r²SCAN+rVV10 run on bare (010) surface of NiSi (space group Pnma, b < a and b < c), Br atom (in Br3Si; bonded to Si; one of 2 alike) of reacted SiBr4 (split into Br3Si (on Ni and Si) and Br (on Si)), at a coverage of 0.89/nm² (remark: the thin slab distorts; the surface is metastable, as it has a lower form; other products may be lower) finished: Br–Si bond length = 2.21 Å, height h above the top non-H atom of the adsorbate-free slab = 3.8 Å
r²SCAN+rVV10 run on Si0.5Ge0.5(100)-(2×1), with one H on each dimer atom, Br atom (bonded to Si of the surface) of reacted Br2 (split into Br (on Ge) and Br (on Si)), coverage 0.82 per nm² (remark: one random arrangement of the alloy; other products may be lower) finished: Br–Si(surf) bond length = 2.24 Å, height h above the top non-H atom of the adsorbate-free slab = 2.2 Å
r²SCAN+rVV10 run on clean Cu(111) surface, Br atom (in Br3Si; bonded to Si) of reacted SiBr4 (split into Br3Si (on Cu) and Br (on Cu)), at a coverage of 1.14/nm² (remark: other products may be lower) finished: Br–Si bond length = 2.25 Å, height h above the top non-H atom of the adsorbate-free slab = 3.4 Å